DFT results

Formula	Functional	Remark	Result
the reaction Al(N(CH3)2)2Cl* → Al(N(CH3)2)2* + Cl* on Al/Cu-terminated θ-CuAl2(101)	r2SCAN+rVV10//rev-vdW-DF2	the same calculation in rev-vdW-DF2 missed its lab check	forward activation barrier from the adsorbed reactant 0.70 eV; energy of the activated complex relative to the reactant in the gas phase -2.10 eV
*C$_{2}$H$_{5}$ → *CH$_{3}$ + *CH$_{2}$ on the Al-terminated (10$\bar{1}$1) facet of Ni$_{2}$Al$_{3}$	optB88-vdW//rev-vdW-DF2	the same calculation in rev-vdW-DF2 missed its lab check	forward activation barrier from the adsorbed reactant 1.93 eV